Computed values

According to TASK, the nitrogen-vacancy–oxygen complex near the interface of Si3N4-capped polar Al0.25Ga0.75N (1.4 Å into the amorphous Si3N4 from interface 2, the N face, (000-1), of Al0.25Ga0.75N against Si3N4) (remark: one site in one model; shallow levels aren't counted) has a most stable defect charge state with the Fermi energy at the valence-band maximum of Al0.25Ga0.75N of 1 e and a thermodynamically stable charge state at EF = E_CBM in Al0.25Ga0.75N of -1 e.

According to TASK, interstitial H near the interface of SiO2 on the polar faces of Al0.25Ga0.75N (1.0 Å into the amorphous SiO2 from interface 1, the metal face, (0001), of Al0.25Ga0.75N against SiO2, bonded to 1 O at charge +1, bonded to 1 Ga at charge -1) (remark: one site in one model; shallow levels aren't counted) has a most stable defect charge state with the Fermi energy at the valence-band maximum of Al0.25Ga0.75N of 1 e and a thermodynamically stable charge state at EF = E_CBM in Al0.25Ga0.75N of -1 e.